Calculated properties

Cu2ZnSnSe3S (space group Cm), on the lattice of Cu2CdSnSe3S / PET-OMat-S (machine-learned potential) (remark: without LO-TO splitting) / highest phonon wavenumber at q = 0 (without LO–TO splitting) 263 cm-1
MoSiGe (space group P3₂12), at p = 3 GPa / GGA-PBEsol (remark: without LO-TO splitting) / highest phonon wavenumber at q = 0 (without LO–TO splitting) 363 cm-1
PbZn3Te4 (space group R3m) / r²SCAN (remark: without LO-TO splitting) / highest phonon wavenumber at q = 0 (without LO–TO splitting) 179 cm-1
Ca₂Co₂BSi (space group Immm), -3% biaxial (100) strain at constant perpendicular cell length / PET-OMAD-S (machine-learned potential) (remark: without LO-TO splitting) / highest phonon wavenumber at q = 0 (without LO–TO splitting) 900 cm-1
PbGe₄S₂Se₃ (space group R3m) / r²SCAN (remark: without LO-TO splitting) / highest phonon wavenumber at q = 0 (without LO–TO splitting) 257 cm-1
Zr₂GeC (space group R3m) / GGA-PBEsol (remark: without LO-TO splitting) / highest phonon wavenumber at q = 0 (without LO–TO splitting) 577 cm-1
MgYZn₂Hg (space group I4̄m2) / HSE (remark: without LO-TO splitting) / highest phonon wavenumber at q = 0 (without LO–TO splitting) 241 cm-1
Mo₂SSeTe₂ (space group R3m), +1.2% (0001) biaxial strain / rVV10 (remark: without LO-TO splitting) / highest phonon wavenumber at q = 0 (without LO–TO splitting) 378 cm-1
SrLa2S2F4 (space group I4/mmm) / PET-MAD-S 1.6 (machine-learned potential) (remark: without LO-TO splitting) / highest phonon wavenumber at q = 0 (without LO–TO splitting) 373 cm-1
IrAg₂In₃ (space group P2/m) / HSE (remark: without LO-TO splitting) / highest phonon wavenumber at q = 0 (without LO–TO splitting) 182 cm-1
CdTa2O6 (space group C2/m) / r2SCAN+D3(BJ) (remark: without LO-TO splitting) / highest phonon wavenumber at q = 0 (without LO–TO splitting) 857 cm-1
YRuCu (space group Imma), +2% (001) biaxial strain / r²SCAN (remark: without LO-TO splitting) / highest phonon wavenumber at q = 0 (without LO–TO splitting) 244 cm-1
RuPt (space group P4/mmm) / HSE (remark: without LO-TO splitting) / highest phonon wavenumber at q = 0 (without LO–TO splitting) 208 cm-1
BaAs (space group P6̄m2) / r²SCAN (remark: without LO-TO splitting) / highest phonon wavenumber at q = 0 (without LO–TO splitting) 190 cm-1
Ba2CaH6 (space group Fm-3m) / optB88-vdW (remark: without LO-TO splitting) / highest phonon wavenumber at q = 0 (without LO–TO splitting) 1213 cm-1
Cu₂InAlS₄ (space group I4̄2m) / HISS (remark: without LO-TO splitting) / highest phonon wavenumber at q = 0 (without LO–TO splitting) 465 cm-1
Li₂PbGeCl₆ (space group R3) / MACE-MPA-0 (machine-learned potential) (remark: without LO-TO splitting) / highest phonon wavenumber at q = 0 (without LO–TO splitting) 272 cm-1
InAl₂PAs₂ (space group I4̄m2), at p = 3 GPa / r²SCAN (remark: without LO-TO splitting) / highest phonon wavenumber at q = 0 (without LO–TO splitting) 421 cm-1
Cs₂AgAs (space group Cmcm), +4.5% biaxial (001) strain at constant perpendicular cell length / r2SCAN+D4 (remark: without LO-TO splitting) / highest phonon wavenumber at q = 0 (without LO–TO splitting) 203 cm-1
BeHgZn₂S₄ (space group R3m) / GGA-PBEsol (remark: without LO-TO splitting) / highest phonon wavenumber at q = 0 (without LO–TO splitting) 591 cm-1
HfPtGa (space group P6₃/mmc) / MACE-MPA-0 (machine-learned potential) (remark: without LO-TO splitting) / highest phonon wavenumber at q = 0 (without LO–TO splitting) 224 cm-1
NbRuSi (space group P-6m2) / r²SCAN (remark: without LO-TO splitting) / highest phonon wavenumber at q = 0 (without LO–TO splitting) 365 cm-1
BaAuGa3 (space group I4mm) / GGA-PBEsol (remark: without LO-TO splitting) / highest phonon wavenumber at q = 0 (without LO–TO splitting) 180 cm-1
BaEu₄Cd (space group P4/mmm), constrained to the BaEu₄Y lattice / PET-OMat-S (machine-learned potential) (remark: without LO-TO splitting) / highest phonon wavenumber at q = 0 (without LO–TO splitting) 87 cm-1
Ba₃Mg₄O₇ (space group Immm) / GGA-PBEsol (remark: without LO-TO splitting) / highest phonon wavenumber at q = 0 (without LO–TO splitting) 615 cm-1
CdSc₂O₄ (space group P4̄2m) / GGA-PBEsol (remark: without LO-TO splitting) / highest phonon wavenumber at q = 0 (without LO–TO splitting) 649 cm-1
ScMgAu2 (space group P4/mmm) / GGA-PBEsol (remark: without LO-TO splitting) / highest phonon wavenumber at q = 0 (without LO–TO splitting) 256 cm-1
HgGa₄P₄Te (space group R3m), -2.4% (0001) biaxial strain / r²SCAN (remark: without LO-TO splitting) / highest phonon wavenumber at q = 0 (without LO–TO splitting) 378 cm-1
L12 Au₃Cu, under uniaxial strain of -4.5% in the [111] direction, other dimensions fixed / EAM (force field) (remark: without LO-TO splitting) / highest phonon wavenumber at q = 0 (without LO–TO splitting) 207 cm-1
Rb₂CaMgF₆ (space group Fm3̄m), at p = 1.5 GPa / DFT-LDA (remark: without LO-TO splitting) / highest phonon wavenumber at q = 0 (without LO–TO splitting) 528 cm-1
VTaAl₆ (space group P4/mmm) / GGA-PBEsol (remark: without LO-TO splitting) / highest phonon wavenumber at q = 0 (without LO–TO splitting) 375 cm-1
InGa₄N₂As₃ (space group R3m), at p = 6 GPa / GGA-PBEsol (remark: without LO-TO splitting) / highest phonon wavenumber at q = 0 (without LO–TO splitting) 629 cm-1